First-principles data

interstitial molecular N$_{2}$ in amorphous InGaZnO$_{4}$ quenched at 270 K/ps (0 charge state, N$_{2}$ molecule, neither N coordinated to a metal cation) was studied in r²SCAN (remark: a learned potential made the glass), where its N–N bond distance equals 1.096 angstrom, its highest harmonic vibrational frequency of the defect atoms (host fixed) equals 2360 cm⁻¹ and its mean Bader atomic charge Q$_{B}$ of the specified N atoms equals -0.04 e.